Calculated properties

According to DFT-PBEsol, the (001) surface of CrSb2 [Pnnm] (6.3 Å film) (remark: not the ground state) has a surface energy of 1.0 J/m2.

At the DFT-PBEsol level, the Co4 Fe1(001) surface [No. 12] (t_film = 15.8 Å) shows a surface energy of 2.9 J/m2.

According to WC, the C1 N2 Ta3(010) surface [No. 38] (t_film = 18.3 Å) (remark: doubtful: it includes the strain energy of another functional's geometry) has a surface energy of 3.6 J/m2.

At the SevenNet-0 (machine-learned potential) level, the Hf5 N6 Nb1(100) surface [No. 12] (t_film = 14.2 Å) shows a surface energy of 2.2 J/m2.

In experiments on Fe2 O3 (haematite, R-3c), the mean surface energy is 1.357 J/m² (surface free energy in vacuo). According to DFT-PBEsol, the Fe2 O3(0001) surface [No. 167] (t_film = 8.8 Å) has a surface energy of 1.4 J/m2.

According to DFT-PBEsol, the Al1 C1 Nb1 Ti1(112̄0) surface [No. 164] (t_film = 6.1 Å) has a surface energy of 2.8 J/m2.

According to DFT-PBEsol, the ordered In₀.₄Ga₀.₄Al₀.₂As(112̄0) surface [No. 160] (t_film = 8.3 Å) has a surface energy of 0.6 J/m2.

At the DFT (LDA) level, the (001) surface of Na3SbS4 [I-43m] (14.2 Å film) (remark: doubtful: it includes the strain energy of another functional's geometry) shows a surface energy of 0.4 J/m2.

At the PET-OMat-S (machine-learned potential) level, the C2 N1 Zr3(101̄0) surface [No. 182] (t_film = 14.6 Å) shows a surface energy of 2.3 J/m2.

According to r2SCAN+rVV10, the Sn1 Ti3(001) surface [No. 63] (t_film = 7.0 Å) (remark: doubtful: it includes the strain energy of another functional's geometry) has a surface energy of 2.0 J/m2.

At the DFT-PBEsol level, the Ag1 Al1 Co4 Ti2(100) surface [No. 65] (t_film = 15.1 Å) shows a surface energy of 2.5 J/m2.

According to DFT-PBE, the (001) surface of LaNbO4 [I41/a] (11.7 Å film) has a surface energy of 0.6 J/m2.

According to PET-OMat-S (machine-learned potential), the Te2 Ti1(001) surface [No. 227] (t_film = 10.8 Å) has a surface energy of 0.3 J/m2.

According to PBE+D3, the A-La₂O₃(0001) surface (t_film = 18.1 Å) has a surface energy of 1.0 J/m2.

At the PET-OMat-S (machine-learned potential) level, the B2 Fe3 Ni1(110) surface [No. 42] (t_film = 5.4 Å) shows a surface energy of 2.5 J/m2.

At the r2SCAN+SOC level, the (010) surface of Pt3Se2Te4 [Cm] (7.9 Å film) (remark: doubtful: it includes the strain energy of another functional's geometry) shows a surface energy of 0.8 J/m2.